vacant O site near the interface of the HfO2/SiO2 stack on the (110) face of Si, site bound to 3 Hf in a-HfO2, 1.5 Å away from interface 2, the first between SiO2 and HfO2 by HSE06 (remark: one site in one model; a lower structure may be missing; this method missed its lab check) => vertical level above valence band of Si (charge +2 to +1) 1.71 eV, relaxation energy after the vertical transition (charge +2 to +1) 1.49 eV, mass-weighted displacement ΔQ between the charge states (+2/+1) 6.8 amu^½ Å